compound, space group, theory, magnetic moment [μB/atom]
AgCTeO3F3, R-3, r2SCAN+rVV10, 0.00
CdKAsO4, R-3, r2SCAN, 0.00
Cu3Rh13, Amm2, r2SCAN, 0.00
Na5KP2, Immm, r2SCAN+rVV10, 0.00
PbZr4C3, R-3m, r2SCAN, 0.00
BiLa3S6, R-3, r2SCAN, 0.00
CdK4As2, R-3m, r2SCAN, 0.00
Bi2CdBa, I4/mmm, r2SCAN+rVV10, 0.00
SnGeO4, Cmmm, r2SCAN+rVV10, 0.00
Ca6SiO8, Fm-3m, HSE06, 0.00
SnPd2Li, Fm-3m, r2SCAN, 0.00
ZnCd3Se4, P-43m, HSE06, 0.00